r2SCAN predicts that AgAu2CuMg2Sc2 (space group P-4m2) has a plasma frequency of 5.54 eV, a vF,rms of 6.32 ×10⁵ m/s, a λ × ρ0 of 10.6 ×10⁻¹⁶ Ω m², a ħω_p,min of 5.47 eV, a largest intraband plasma frequency of 5.57 eV and a product of resistivity and electron mean free path along the most favourable axis of 10.4 ×10⁻¹⁶ Ω m².